Calculated properties

1. YB4 in P4/mbm, point defect Sc_{Y}, 1 out of 8: r2SCAN+SOC substitution energy 0.7 eV